Calculated properties

r2SCAN+rVV10 run on amorphous HfO2 surface with an OH density of 6.7 nm⁻², diethyl disulfide adsorbed, supercell area of 1.19 nm² (remark: one patch of a glass that a learned potential made) finished: shortest adsorbate–surface S–Hf distance (S of the adsorbate, Hf of the surface) = 2.99 angstrom, shortest adsorbate–surface S–H distance (S of the adsorbate, H of the surface) = 2.37 angstrom, net Bader charge of the adsorbed molecule = 0.05 e